Co4Pt2Al3Ga3 (No. 47), superlattice with a 2 + 2 repeat; PBEsol; calculated bandgap 0.00 eV
Cs2BiSbS4 (No. 160), superlattice with a 1 + 1 repeat; PBEsol; calculated bandgap 0.62 eV
BaSrMg4Cu2In2 (P4mm), 2 + 2 superlattice; r2SCAN; calculated bandgap 0.00 eV
LiBaCaCuO4 (No. 47), superlattice with a 1 + 1 repeat; HSEsol; calculated bandgap 1.80 eV
CuO (cupric oxide) (No. 131); PBEsol+U; calculated bandgap 0.00 eV
CaCuAuSn2 (No. 13), superlattice with a 2 + 2 repeat; HSE06; calculated bandgap 0.00 eV
CuRuAl2 (P4/mmm), 3 + 3 superlattice; HSE06; calculated bandgap 0.00 eV
IrPtAl2 (No. 166), superlattice with a 4 + 4 repeat; PBEsol; calculated bandgap 0.00 eV